First-principles data

| Compound | Symmetry | Case | Theory | Electronic DOS in a window of about ±0.2 eV centered on the Fermi energy [states/eV per atom] | Spin polarisation near the Fermi level [%] | Largest on-site spin moment [Bohr magnetons] |
|---|---|---|---|---|---|---|
| Y2MnGa3 | P63/mmc | (10-10) surface, 9.5 Å film | HSE06 | 0.280 | 28.80 | 4.201 |